Formula  Space group  System  Functional  Distance between Cl and its nearest neighbor Li in the 0 charge state [angstrom]  Cl dopant offset from the lattice site at q = 0 [angstrom]
ferroelectric NbLiO3  R3c, no. 161  substitutional chlorine impurity at the oxygen site (ClO)  r2SCAN  2.20  0.30